First-principles data

GGA-PBE run on HfV4N5 (space group Immm) finished: E_f = -1.30 eV per atom
SevenNet-l3i5 (machine-learned potential) run on PbTiO2S (space group Amm2) finished: E_f = -1.76 eV per atom
SevenNet-0+D3(BJ) (machine-learned potential) run on Cs2CdS2O6 (space group R-3m) finished: E_f = -1.65 eV per atom
GGA-PBEsol run on AlB2-type B2Zr finished: E_f = -1.08 eV per atom [measured: formation enthalpy -322.59 kJ/mol (298 K)]